r2SCAN+DMFT at 600 K with a fixed double counting run on NiCu2N (P4/mmm), double counting: fixed, kelvin: 600 finished: magnetic-ion share of the DMFT DOS at the gap edge where that share is smaller (0 if gapless or if a wide band sets the gap) = 0.00 %
r2SCAN+DMFT at 600 K with a fixed double counting run on Heusler Co2TiSi, double counting: fixed, kelvin: 600 finished: magnetic-ion share of the DMFT DOS at the gap edge where that share is smaller (0 if gapless or if a wide band sets the gap) = 0.00 %
r2SCAN+DMFT at 600 K with a fixed double counting run on L21 Mn2TiSi, double counting: fixed, kelvin: 600 finished: magnetic-ion share of the DMFT DOS at the gap edge where that share is smaller (0 if gapless or if a wide band sets the gap) = 0.00 %
r2SCAN+DMFT at 600 K with a fixed double counting run on TiFeSb (F-43m), double counting: fixed, kelvin: 600 finished: magnetic-ion share of the DMFT DOS at the gap edge where that share is smaller (0 if gapless or if a wide band sets the gap) = 0.00 %
r2SCAN+DMFT at 600 K with a fixed double counting run on V6Ni16Si7 (No. 225), double counting: fixed, kelvin: 600 finished: magnetic-ion share of the DMFT DOS at the gap edge where that share is smaller (0 if gapless or if a wide band sets the gap) = 0.00 %
r2SCAN+DMFT at 600 K with a fixed double counting run on FeCo4Al3 (No. 229), double counting: fixed, kelvin: 600 finished: magnetic-ion share of the DMFT DOS at the gap edge where that share is smaller (0 if gapless or if a wide band sets the gap) = 0.00 %
r2SCAN+DMFT at 600 K with a fixed double counting run on Nb2Fe3Co9P7 (P-6), double counting: fixed, kelvin: 600 finished: magnetic-ion share of the DMFT DOS at the gap edge where that share is smaller (0 if gapless or if a wide band sets the gap) = 0.00 %
r2SCAN+DMFT at 600 K with a fixed double counting run on Fe4CoAs4 (No. 87), double counting: fixed, kelvin: 600 finished: magnetic-ion share of the DMFT DOS at the gap edge where that share is smaller (0 if gapless or if a wide band sets the gap) = 0.00 %
r2SCAN+DMFT at 600 K with a fixed double counting run on CrTi2O6 (No. 65), double counting: fixed, kelvin: 600 finished: magnetic-ion share of the DMFT DOS at the gap edge where that share is smaller (0 if gapless or if a wide band sets the gap) = 0.00 %
r2SCAN+DMFT at 600 K run on V3As2O9 (No. 100), double counting: following, kelvin: 600 finished: magnetic-ion share of the DMFT DOS at the gap edge where that share is smaller (0 if gapless or if a wide band sets the gap) = 80 %
r2SCAN+DMFT at 600 K with a fixed double counting run on Co5Al3 (No. 123), double counting: fixed, kelvin: 600 finished: magnetic-ion share of the DMFT DOS at the gap edge where that share is smaller (0 if gapless or if a wide band sets the gap) = 0.00 %
r2SCAN+DMFT at 600 K run on SrNb3O6 (P6322), double counting: following, kelvin: 600 finished: magnetic-ion share of the DMFT DOS at the gap edge where that share is smaller (0 if gapless or if a wide band sets the gap) = 0.00 %